Calculated properties

low-cristobalite SiO2(101) with 4.9 single silanol groups per square nanometre, reaction O-Fe(iPr-amd)* + H2S → O-Fe(SH)* + HiPr-amd (co-reactant's ligand exchange; following O-H* + Fe(iPr-amd)2 → O-Fe(iPr-amd)* + HiPr-amd; the grafted Fe is bonded to one O and one OH of the surface; iPr-amd = N,N'-diisopropylacetamidinato), 1.63 nm² cell by transition-state theory on ωB97M-V//r²SCAN+rVV10 (remark: r2SCAN+rVV10 missed its lab check on barriers; the products lie above the transition state) -> log10 of the rate in s⁻¹ per unoccupied site for gas-phase reactant at 1 Torr crossing the barrier at 200 °C 4.8, log10 of the rate in s⁻¹ per unoccupied site for gas-phase reactant at 1 Torr crossing the barrier at 300 °C 4.4, log10 of the rate in s⁻¹ per unoccupied site for gas-phase reactant at 1 Torr crossing the barrier at 400 °C 4.1, log10 of the rate constant in s⁻¹ from the adsorbed state at 100 °C 9.2, log10 of the rate constant in s⁻¹ from the adsorbed state at 200 °C 9.9, log10 of the rate constant in s⁻¹ from the adsorbed state at 300 °C 10.3